RPBE on r2SCAN geometries run on CuBe [Pm-3m], slip by 1/2[11-1] on (112) (remark: not checked against measurements) finished: unstable SFE with out-of-plane relaxation only = 733 mJ/m², generalised stacking fault energy at complete slip, with relaxation restricted to the normal direction = 347 mJ/m²
r²SCAN run on MoSi2 [I4/mmm], 1/2[1-11](110) slip, glide plane in the 2.26 Å interlayer gap (remark: not checked against measurements) finished: unstable SFE with out-of-plane relaxation only = 2538 mJ/m², position of the unstable stacking fault as a fraction of the slip vector (normal relaxation only) = 0.27, peak restoring shear stress from the GSFE curve, normal-only relaxation = 32.45 GPa